When monolayer TiS3 on Ag(111) is calculated with r2SCAN+rVV10 with HSE06 band edges (remark: this method failed a lab check: a barrier's change between two contacts, against spectra), the electron barrier is 0.175 eV and the hole barrier is 0.94 eV.
We ran r2SCAN+rVV10 on Pca21 HfO2(110) on Ia-3 Sc2O3(110) and found that its work of separation is 3.44 J/m², its shortest distance across is 1.94 Å and its interface dipole is 1.47 eV.
When a film of F4̄3m HoNiSb(100) on I4̄ Cu₂ZnGeTe₄(001) is calculated with r2SCAN+rVV10, the work of separation is 2.09 J/m² and the shortest distance across is 2.35 Å.
When the Nb-ended aluminium diboride-type NbB₂(0001)/Mo(110) interface is calculated with r2SCAN+rVV10 (remark: this method failed its lab check), the work of separation is 5.54 J/m², the work of adhesion (at most twice the metal's surface energy) is 5.54 J/m² and the contact angle is 50 degrees.
We ran DFT-r2SCAN on the YGe/AlGaN₂(101̄0) contact and found that its interface energy is 0.93 J/m².
When Cmcm ZrSi2(021) on F-43m GaP(110) is calculated with r2SCAN+rVV10, the shortest distance across is 2.25 Å and the interface dipole is 0.37 eV.
When I4̄2m Ag₂BaGeS₄(100) with a F4̄3m AlAs(111)A overlayer is calculated with r2SCAN+rVV10 with HSE06 band edges, the valence offset (film less substrate) is -0.08 eV and the conduction offset (film less substrate) is 0.28 eV.
When crystalline HfNbC₂ on top of ZrO₂, interfacial oxygen 4.5 nm⁻² is calculated with r2SCAN with HSE06 band edges (remark: a learned potential made the glass; doubtful), the hole barrier is 4.168 eV.
When F4̄3m CuBr(110) with a P4̄m2 AlInP₂(100) [zincblende (110)] overlayer is calculated with DFT-HSE06 (remark: this method missed its lab check), the valence offset (film less substrate) is 0.10 eV and the conduction offset (film less substrate) is 0.10 eV.
When a film of Fd3̄m LaRh₂(111) on C2/c Nb₂O₅(100) is calculated with r2SCAN+rVV10 (remark: this method failed a lab check: work of separation), the work of separation is 1.81 J/m².
When Pm3̄m RbMnF₃(100) with a Fm3̄m CrN(100) overlayer is calculated with r2SCAN+rVV10 with HSE06 band edges, the valence offset (film less substrate) is 2.32 eV and the conduction offset (film less substrate) is -1.55 eV.
We ran r2SCAN+rVV10 on a film of F4̄3m AlSb(110) on C2/m Al₂O₃(100) and found that its work of separation is 0.22 J/m², its shortest distance across is 3.37 Å and its interface dipole is -0.09 eV.
When crystalline CrNb on amorphous ZrO2 is calculated with DFT-r2SCAN (remark: a learned potential made the glass; this method failed its lab check), the effective work function is 3.679 eV.
We ran r2SCAN+rVV10 on a film of I4̄2d ZnSnP₂(110) on I4̄2d CuInSe₂(110) and found that its work of separation is 1.49 J/m², its shortest distance across is 2.22 Å and its interface dipole is 0.03 eV.
When the Hf₂Pd/SiGe(001) contact is calculated with DFT-r2SCAN, the interface energy is 0.29 J/m².
We ran a dielectric-dependent hybrid + spin-orbit coupling on the interface of CaHfO₃ with LaAl₀.₂₅Sc₀.₇₅O₃ grown on Ca₀.₅Pb₀.₅SnO₃(001) and found that its hole barrier from the first layer into the second is -0.490 eV, its computed first layer's gap is 6.668 eV and its computed second layer's gap is 6.265 eV.
We ran r2SCAN+rVV10 on the cubic perovskite-type KMgF₃(110)/Ce(001) interface (remark: this method failed a lab check: a work of adhesion's change between two substrates) and found that its work of separation is 0.87 J/m², its work of adhesion (at most twice the metal's surface energy) is 0.87 J/m² and its contact angle is 114 degrees.
When Si₀.₈Ta₀.₂O₂.₁ on a 4H-SiC substrate is calculated with r2SCAN with hybrid band edges (remark: a learned potential made the glass), the hole barrier is 3.186 eV.
When the Sc-ended aluminium diboride-type ScB₂(112̄1)/Cu(111) interface is calculated with r2SCAN+rVV10, the work of separation is 2.48 J/m², the work of adhesion (at most twice the metal's surface energy) is 2.48 J/m², the contact angle is 70 degrees and the spacing is 1.82 Å.
We ran r2SCAN with HSE06 band edges on the ErSi/Si(001) contact, with P segregated at the interface (remark: this method failed its lab check; 4f levels left out) and found that its electron barrier is 0.36 eV and its hole barrier is 0.76 eV.
We ran DFT-r2SCAN on crystalline OsRu on amorphous Al2O3 with 4.5 O/nm² between them (remark: a learned potential made the glass) and found that its work function of the parted electrode is 5.703 eV and its unrelaxed work of separation is 1.363 J/m².
When I4̄2d ZnSiAs₂(100) with an I4̄2d ZnGeAs₂(100) overlayer, lattice match 3 is calculated with r2SCAN+rVV10 (remark: not checked against measurements), the valence offset (film less substrate) is 0.22 eV and the conduction offset (film less substrate) is -0.51 eV.
We ran r2SCAN+rVV10 on the rutile-type IrO₂(110)/RuAl(110) interface (remark: this method failed its lab check) and found that its work of separation is 2.94 J/m², its work of adhesion (at most twice the metal's surface energy) is 2.94 J/m² and its contact angle is 85 degrees.
We ran a dielectric-dependent hybrid + spin-orbit coupling on the interface of β-Al₀.₂₅Ga₁.₇₅O₃ with β-AlIn₀.₂₅Ga₀.₇₅O₃ grown on β-Ga₂O₃(010) (remark: this method failed a lab check: barrier for holes) and found that its hole barrier from the first layer into the second is 0.132 eV.
When P-3m1 BaMg2P2(0001) on R-3m Ba3Nb2O8(0001) is calculated with r2SCAN+rVV10, the work of separation is 0.99 J/m², the shortest distance across is 2.05 Å and the interface dipole is 3.13 eV.
We ran r2SCAN+rVV10 on a film of Immm LiC(101) on R3̄m YOF(0001) and found that its work of separation is 0.44 J/m², its shortest distance across is 1.89 Å and its interface dipole is 0.01 eV.
When a film of P3̄m1 PtSe₂(0001) on P3̄m1 La₂O₂S(011̄1) is calculated with r2SCAN+rVV10, the shortest distance across is 2.94 Å and the interface dipole is 0.56 eV.
When the FeSi-type CoSi(001)/Cu(001) interface is calculated with r2SCAN+rVV10, the work of separation is 3.19 J/m², the work of adhesion (at most twice the metal's surface energy) is 3.19 J/m², the contact angle is 55 degrees and the spacing is 1.83 Å.
We ran r2SCAN with HSE06 band edges on the Zr₃Si₂/Si(001) contact, with Pt segregated at the interface (remark: this method failed its lab check) and found that its electron barrier is 0.33 eV and its hole barrier is 0.79 eV.
We ran DFT-r2SCAN on ScAl3 on BAs(001) and found that its interface energy is 0.73 J/m².
We ran DFT-r2SCAN on the V/BeTe(001) contact and found that its interface energy is 1.01 J/m².
We ran r2SCAN+rVV10 on the ilmenite-type ZnTiO₃(101̄4)/TiN(001) interface and found that its spacing is 1.75 Å.